polar o-phase (Pca21) HfO2 (001) film with 12 layers of metal ions and vacuum on both sides, c-axis polarization, 26 Å² cell, 2 H2O added to each surface, 1 H⁺ relocated from the positively poled to the negatively poled surface by r2SCAN+rVV10 (remark: not checked against measurements) => average bond length of 3-fold coordinated O at the negative polar surface 2.09 Å, mean Bader charge qB of oxygen with 3 cation neighbours at the negatively polarised face -1.31 e, average bond length of 4-fold coordinated O at the negative polar surface 2.18 Å, mean Bader charge qB of oxygen with 4 cation neighbours at the negatively polarised face -1.34 e, d_avg(OH–cation) for 1-coordinate OH at the negative polar surface 2.14 Å, average QTAIM charge of OH with 1 cation neighbor at the surface with negative polarization charge -0.69 e